r2SCAN+U predicts that Cs2MnO4 (space group Pnma) (remark: the magnetic order is undecided) has a largest atomic moment of 0.82 μB, a magnetisation of 0.08 T and a lead of parallel spins over the best other order of 0.0 meV per magnetic atom.
r2SCAN+rVV10 predicts that KZnAlAs<sub>2</sub> (space group P3m1) has a bulk modulus of 46 GPa.
r2SCAN gives Gd2O3 (space group Pnma) a net moment of 0.00 μB/atom.
r2SCAN predicts that Ni<sub>3</sub>CdZn<sub>2</sub>Al<sub>12</sub> (space group P4/mmm) has a net moment of 0.00 μB/atom.
r2SCANh predicts that MgGa2SiAs4 (space group I-42m) has a static permittivity of 11.8.
r2SCAN predicts that Th4CSe3 (space group R-3m) has a bulk modulus of 108 GPa.
r2SCAN+rVV10 predicts that Sn<sub>3</sub>As<sub>3</sub>P (space group I2<sub>1</sub>3) has an energy of formation of -0.04 eV/atom.
r2SCAN predicts that the (201) surface of Ho<sub>2</sub>Al (space group Pnma) has a surface energy of 1.30 J/m2.
r2SCAN gives Na<sub>2</sub>Ca<sub>2</sub>Bi<sub>3</sub> (space group I2<sub>1</sub>3) a density of 5.57 g/cm³, an energy above competing phases of 141 meV/atom, a cohesive energy of 2.48 eV/atom and a states at Fermi level of 0.58 per eV per atom.
r2SCAN predicts that Cu<sub>2</sub>Ag<sub>6</sub>Zn<sub>3</sub>Si<sub>2</sub> (space group P-43m) has a volume of 15.2 Å³/atom.
PBEsol gives the (311) surface of LiNi<sub>2</sub>Be (space group Fm-3m) (non-spin-polarized) a work function of 3.19 eV.
r2SCAN+U gives Cr3(P2O7)2 (space group P-1) an energy of formation of -2.43 eV/atom.
TASK predicts that rhombohedral Lu<sub>6</sub>MoO<sub>12</sub> (space group R-3) has a computed excess of the least direct gap over the band gap in TASK of 0.07 eV.
r2SCAN+rVV10 predicts that PbSe2 (space group Pa-3) has an energy of formation of -0.38 eV/atom.
r2SCAN predicts that the (001) surface of Zn<sub>2</sub>SnON<sub>2</sub> (space group I-4m2) has a surface energy of 1.71 J/m2.
a symmetry test for piezoelectricity gives TiSnF<sub>6</sub> (space group R-3) a largest coupling of a longitudinal thickness vibration of 0.0 %, a largest longitudinal piezoelectric strain coefficient of 0.0 pC/N, a size of the longitudinal piezoelectric coefficient d along c of 0.0 pC/N, a largest longitudinal piezoelectric stress coefficient of 0.00 C/m², a largest transverse coefficient e31,f of a clamped film of 0.00 C/m² and a largest longitudinal piezoelectric voltage coefficient of 0.0 mV m/N.